DFT results

The reaction AsH2C(CH3)3(g) → AsHC(CH3)3* + H* (dissociative adsorption; AsHC(CH3)3 goes to the Ga atom and H to the As atom) at two bonded surface atoms (bare Ga and bare As) on clean (110) surface of GaAs (1.35 nm² simulation cell) was studied in r²SCAN+rVV10, where its As-Ga distance at the transition state (a bond that the reaction forms) equals 2.46 Å, its H-As distance at the transition state (a bond that the reaction forms) equals 1.76 Å, its As-H distance at the transition state (a bond that the reaction breaks) equals 1.89 Å and its lower bound on the transition state's imaginary frequency equals 666 cm-1.